[DFT (PBEsol)] Ti10VSb5 (C2), neutral Ti vacancy (6-fold site), 32-atom cell, from the pure elements: defect formation energy = 1.44 eV